Calculated properties

LAK on r2SCAN geometries predicts that an O atom (bonded to 1 Ga and 2 Zn at 1.83 to 1.95 Å) in InGaZnO₄ (amorphous, low density, 5.24 g/cm³) (defect-free, quenched sample 4) (remark: such values missed their lab check; a learned potential made the glass) has a ¹⁷O NMR quadrupolar coupling parameter C_Q of 4.57 MHz.